[r2SCAN+rVV10] C2H4N8O6 [P-1]: nearest-neighbour H–N distance = 1.03 angstrom, nearest-neighbour O–N distance = 1.20 angstrom, N–N nearest-neighbor distance = 1.32 angstrom, nearest-neighbour C–N distance = 1.33 angstrom, C–C nearest-neighbor distance = 1.47 angstrom
[r2SCAN] CoLi4H6 [P4/mnc]: nearest-neighbour Co–H distance = 1.59 angstrom, nearest-neighbour Li–H distance = 2.03 angstrom
[r2SCAN+rVV10] PdHgCs2Cl6 [I4/mmm]: nearest-neighbour Pd–Cl distance = 2.32 angstrom, nearest-neighbour Hg–Cl distance = 2.36 angstrom, nearest-neighbour Cs–Cl distance = 3.70 angstrom
[r2SCAN+U] MnCoP4O12 [C2/c]: nearest-neighbour P–O distance = 1.47 angstrom, nearest-neighbour Co–O distance = 2.04 angstrom, nearest-neighbour Mn–O distance = 2.08 angstrom
[r2SCAN+rVV10] KInPuCl5 [P-1]: nearest-neighbour Pu–Cl distance = 2.67 angstrom, nearest-neighbour In–Cl distance = 2.87 angstrom, nearest-neighbour K–Cl distance = 3.11 angstrom
[r2SCAN] Y2CrB6 [Pbam]: B–B nearest-neighbor distance = 1.72 angstrom, nearest-neighbour Cr–B distance = 2.33 angstrom, nearest-neighbour Y–B distance = 2.58 angstrom
[r2SCAN] RuIr2 [Immm]: Ir–Ir nearest-neighbor distance = 2.68 angstrom, nearest-neighbour Ru–Ir distance = 2.70 angstrom
[r2SCAN+U] V2Ho5O12 [P-1]: nearest-neighbour V–O distance = 1.80 angstrom, nearest-neighbour Ho–O distance = 2.25 angstrom